At the CCSD(T)//PBE0-D3(BJ) level, the gas-phase reaction Ti(nPr)Cl3 → TiHCl3 + propene (remark: not checked against measurements; the saddle lies below the separated products) shows a ΔH‡ (298 K), one step of 124.6 kJ/mol.
According to PW6B95-D3(BJ)//ωB97X-D3(BJ), the gas-phase ligand-exchange reaction SiH2Cl2 + AlH3 → SiH3Cl + AlH2Cl (remark: not checked against measurements) has a ΔH‡ (298 K, singlet path, vs. separated reactants) of -10.2 kJ/mol.
At the ωB97M-V//PBE0-D3(BJ) level, the gas-phase reaction In(OiPr) → In(OH) + propene (remark: not checked against measurements) shows a ΔH‡ (298 K), one step of 257.2 kJ/mol, a Gibbs free energy of activation at 298 K and 1 bar (one step) of 257 kJ/mol, a Gibbs free energy of activation at 500 K and 1 bar (one step) of 257 kJ/mol and a Gibbs free energy of activation at 700 K and 1 bar (one step) of 256 kJ/mol.
At the r2SCAN-D4//ωB97X-D3(BJ) level, the gas-phase abstraction Rh(cod)Cp + H → Rh(cyclo[CH2CH2CHCHCH2CHCHCH])Cp + H2 (cod: 1,5-cyclooctadiene) (remark: the same calculation in ωB97M-V missed its lab check on activation energies) shows a 298 K activation enthalpy for the doublet channel measured from the separated-reactant asymptote of -18.8 kJ/mol.
At the r2SCAN+rVV10//PBE0-D3(BJ) level, the gas-phase reaction AlH2(acac) → AlH(CH3C(O)CHC(CH2)O) + H2 (acac: acetylacetonate) (remark: the same calculation in ωB97M-V missed its lab check on main-group barriers) shows an enthalpy of activation at 298 K for a single step of 179.0 kJ/mol.
At the ωB97M-V//PBE0-D3(BJ) level, the gas-phase reaction ZnF2 + NH3 → ZnF(NH2) + HF (remark: not checked against measurements; the saddle lies below the separated products; the reactants first form a complex; the barrier from the reactants' complex may be much higher) shows an enthalpy of activation, ΔH‡, at T = 298 K for a single step, with separated reactants as the zero of enthalpy of -9.2 kJ/mol, a ΔG‡ (298 K, 1 bar), one step, relative to separated reactants of 29 kJ/mol, a ΔG‡ (500 K, 1 bar), one step, relative to separated reactants of 56 kJ/mol and a ΔG‡ (700 K, 1 bar), one step, relative to separated reactants of 82 kJ/mol.
At the CCSD(T)//PBE0-D3(BJ) level, the gas-phase reaction PH2(iBu) → PH + isobutane (remark: not checked against measurements; the products need a change of spin) shows a ΔH‡ (298 K), one step of 254.5 kJ/mol.
At the CCSD(T)//ωB97X-D3(BJ) level, the insertion reaction SnCl4 + SiF2 → Sn(SiClF2)Cl3 in the gas phase (remark: the same calculation in ωB97M-V missed its lab check on activation energies; its basis overbinds saddles with such heavy atoms, so the barrier is probably too low) shows a ΔH‡ (298 K, singlet path, vs. separated reactants) of 14.8 kJ/mol.
At the PBE0-D3(BJ)//ωB97X-D3(BJ) level, the gas-phase reaction MoOF4 + Si(CH3)(OSiH3)3 → Mo(OSi(OSiH3)3)(CH3)F4 (second reactant: a molecular model of a methyl; surface modeled: a low-k organosilicate) (remark: not checked against measurements) shows a ΔH‡ (298 K, singlet path, vs. separated reactants) of 201.4 kJ/mol.
At the ωB97M(2)//PBE0-D3(BJ) level, the gas-phase reaction Zr(OMe)4 + NH3 → Zr(NH2)(OMe)3 + MeOH (remark: not checked against measurements; the saddle lies below the separated products; the barrier from the reactants' complex may be much higher) shows an enthalpy of activation, ΔH‡, at T = 298 K for a single step, with separated reactants as the zero of enthalpy of 42.2 kJ/mol.
According to ωB97M-V//PBE0-D3(BJ), the gas-phase reaction Rh(MeCp)(C2H4)2 + NH3 → Rh(NH2)(C2H4)2 + MeCpH (remark: not checked against measurements; the saddle lies below the separated products; the barrier from the reactants' complex may be much higher) has an enthalpy of activation, ΔH‡, at T = 298 K for a single step, with separated reactants as the zero of enthalpy of 165.9 kJ/mol, a ΔG‡ (298 K, 1 bar), one step, relative to separated reactants of 214 kJ/mol, a ΔG‡ (500 K, 1 bar), one step, relative to separated reactants of 247 kJ/mol and a ΔG‡ (700 K, 1 bar), one step, relative to separated reactants of 280 kJ/mol.
At the r2SCAN-D4//ωB97X-D3(BJ) level, the gas-phase abstraction Ru(C2H5)Cp(CO)2 + H → Ru(C2H4)Cp(CO)2 + H2 (remark: the same calculation in ωB97M-V missed its lab check on activation energies) shows a 298 K activation enthalpy for the doublet channel measured from the separated-reactant asymptote of -10.5 kJ/mol.
At the ωB97M-V//ωB97X-D3(BJ) level, TiF4 + (CH3)3CNH2 → Ti((CH3)3CNH)F3 + HF (protonolysis, gas phase) (remark: this method missed its lab check on activation energies; the saddle lies below the separated products) shows a ΔH‡ (298 K, singlet path, vs. separated reactants) of 61.5 kJ/mol.
According to r2SCAN-D4//ωB97X-D3(BJ), H + IrCl3 → HCl + IrCl2 (abstraction, gas phase) (remark: the same calculation in ωB97M-V missed its lab check on activation energies; the saddle lies below the separated products; strong spin-orbit coupling is left out) has a ΔH‡ for the quartet channel at T = 298 K referenced to the isolated reactants of -175.3 kJ/mol.
According to ωB97M-V//ωB97X-D3(BJ), the gas-phase reaction Si(CH3)3(N(CH3)2) + Si(OH)3(Si(OH)3) → Si(CH3)3(Si(OH)3) + Si(OH)3(N(CH3)2) (second reactant: a molecular model of an oxygen vacancy, which is an Si-Si bond; surface modeled: silica) (remark: not checked against measurements; part of the path wasn't followed, so the barrier may be higher) has a ΔH‡ (298 K, singlet path, vs. separated reactants) of 94.0 kJ/mol.
According to PBE0-D3(BJ), the gas-phase reaction NbH(OEt)4 → Nb(OEt)3 + EtOH (remark: not checked against measurements; the saddle lies below the separated products) has a ΔH‡ (298 K), one step of 197.5 kJ/mol and an entropy of activation at 298 K and 1 bar (one step) of 10 J/(mol K).
According to CCSD(T)//PBE0-D3(BJ), the gas-phase reaction BH2(OiPr) → BH2(OH) + propene (remark: not checked against measurements) has a ΔH‡ (298 K), one step of 258.9 kJ/mol.
According to r2SCAN-D4//ωB97X-D3(BJ), the gas-phase oxidative addition RhCp + NH3 → RhH(NH2)Cp (remark: the same calculation in ωB97M-V missed its lab check on activation energies) has a ΔH‡ (298 K, triplet path, vs. separated reactants) of -33.5 kJ/mol.
At the ωB97M(2)//PBE0-D3(BJ) level, the gas-phase reaction AsH2Ph → AsH + C6H6 (remark: not checked against measurements; the program warned about an electronic state; the products need a change of spin) shows a ΔH‡ (298 K), one step of 190.0 kJ/mol.
According to ωB97M-V//PBE0-D3(BJ), the gas-phase reaction NiCl2 + NH3 → NiCl(NH2) + HCl (remark: not checked against measurements; the saddle lies below the separated products; the barrier from the reactants' complex may be much higher) has an enthalpy of activation, ΔH‡, at T = 298 K for a single step, with separated reactants as the zero of enthalpy of 71.7 kJ/mol, a ΔG‡ (298 K, 1 bar), one step, relative to separated reactants of 105 kJ/mol, a ΔG‡ (500 K, 1 bar), one step, relative to separated reactants of 128 kJ/mol and a ΔG‡ (700 K, 1 bar), one step, relative to separated reactants of 150 kJ/mol.
According to PBE0-D3(BJ)//ωB97X-D3(BJ), the gas-phase reaction CoCp(CO) + cyclo[NHSiH2NHSiH2] → CoH(cyclo[NSiH2NHSiH2])Cp(CO) (second reactant: a molecular model of a silazane ring of two Si; surface modeled: silicon nitride) (remark: not checked against measurements; a structure keeps a stray imaginary mode) has a ΔH‡ (298 K, triplet path, vs. separated reactants) of 118.8 kJ/mol.
According to PW6B95-D3(BJ)//ωB97X-D3(BJ), the gas-phase reaction Hf(N(CH3)2)3Cp + cyclo[CH2SiH2CH2SiH2] → Hf(CH2SiH2CH2SiH2N(CH3)2)(N(CH3)2)2Cp (second reactant: a molecular model of a carbosilane ring of two Si; surface modeled: a low-k organosilicate) (remark: not checked against measurements; another of the model's groups binds in the highest saddle, which may lie too low) has a ΔH‡ (298 K, singlet path, vs. separated reactants) of 28.1 kJ/mol.
According to r2SCAN-D4//PBE0-D3(BJ), the gas-phase reaction Ru(EtCp)Me(CO)2 + NH3 → Ru(EtCp)(NH2)(CO)2 + CH4 (remark: not checked against measurements; the barrier from the reactants' complex may be much higher) has an enthalpy of activation, ΔH‡, at T = 298 K for a single step, with separated reactants as the zero of enthalpy of 201.0 kJ/mol.
According to ωB97M-V//ωB97X-D3(BJ), the gas-phase ligand exchange TiF4 + Zn(C2H5)2 → Ti(C2H5)F3 + Zn(C2H5)F (remark: not checked against measurements; the saddle lies below the separated products) has a ΔH‡ (298 K, singlet path, vs. separated reactants) of 15.7 kJ/mol.